{"compound": "4H-SiC", "system": "complex formed by a vanadium-on-silicon substitution and a magnesium-on-silicon substitution, 4H polytype, charge 0, spin 1/2, on the hexagonal site of Si and the quasi-cubic site of Si, about C1 symmetry", "method": "r²SCAN on HSE06 geometries", "total carbon spin population [electrons]": 0.93, "total magnesium spin population [electrons]": 0.05, "total silicon spin population [electrons]": 0.02, "total vanadium spin population [electrons]": 0.00}